Computed values

MgZn7Se8 [F-43m], Cr-on-Mg substitution (Cr_{Mg}), chemically ordered alloy; DFT-r2SCAN; Cr site-projected magnetic moment inside the PAW augmentation sphere, defect charge 0: 3.36 μ_B; Cr site-projected magnetic moment inside the PAW augmentation sphere, defect charge -1: 3.73 μ_B